Simulation summary

When unstrained Cr3Se4 (C2/m) is measured, the ordered moment is 4 μB (for Cr, 4.2 K, Cr I site). PBEsol predicts that Cr₃Se₄ (P1̄) ((001)-plane biaxial strain: +1.5%) has a density of states within about 0.4 eV of the Fermi level of 0.492 states/eV per atom, a largest spin moment on one atom of 2.711 μB, an energy relative to the unstrained cell of 2.555 meV/atom and a mean in-plane stress, positive in tension of 1.564 GPa. r2SCAN predicts that HfNi₆Al (Amm2) has a density of states within about 0.4 eV of the Fermi level of 0.779 states/eV per atom. r²SCAN+D3(BJ) gives TiVSn₂S₈ (P3̄m1) ((0001)-plane biaxial strain: -2.4%) a density of states within about 0.4 eV of the Fermi level of 0.227 states/eV per atom, a spin polarisation near the Fermi level of 71.63 % and a largest spin moment on one atom of 1.259 μB. TM gives BaNi₄O₇ (P6₃/m) a density of states within about 0.4 eV of the Fermi level of 0.345 states/eV per atom, a spin polarisation near the Fermi level of -77.30 % and a largest spin moment on one atom of 1.548 μB.